DFT results

Crystal & Space group & Case & Theory & Remark & Result \\
\hline
Ta$_{4}$NiIr$_{7}$ & C2/m & (001) biaxial strain, ε = -1% & r2SCAN & - & atomic volume 15 Å³ per atom \\
CoPtCu & Imm2 & - & HSE06 & - & near-Fermi-level density of states (DOS, window half-width ≈ 0.2 eV) 0.263 states/eV per atom; spin polarisation near the Fermi level -15.02 %; largest local spin magnetic moment μ$_{spin}$ 2.462 μB \\
NaAgGa$_{2}$Te$_{4}$ & I$\bar{4}$ & - & optB88-vdW & - & calculated band gap E$_{g}$ 0.6 eV \\
Zn$_{3}$STe$_{2}$ & C222 & - & HSE06 & - & formation enthalpy -0.5 eV per atom \\
Na4Hg4Te3Se & Cm & - & PBEsol & doubtful & average high-frequency dielectric constant 8.667; directionally averaged long-wavelength refractive index 2.944 \\
LaV2Si2C & P4/mmm & on the lattice of LaMo2Si2C & r2SCAN & - & intrinsic resistivity at 300 K 64 μΩ·cm \\
Sr$_{2}$LaRu$_{3}$O$_{9}$ & P$\bar{3}$m1 & - & SOGGA & - & formation enthalpy -1.9 eV per atom \\
Ru$_{2}$TaNbN$_{4}$ & P3m1 & - & SevenNet-l3i5 (machine-learned potential) & doubtful: it relaxed to a cell whose proportions differ from the given one's by over 8% & minimum optical phonon frequency ω$_{min}$ at the Γ point (imaginary modes negative) 32.21 cm^-1 \\